When Pt2Te2Se3S5 [P1] is calculated with DFT-r2SCAN (remark: doubtful: it includes the strain energy of another functional's geometry), the E_mix (ref. PtTeSe4 and PtTeS4, both C2/m) is -0.324 meV per atom.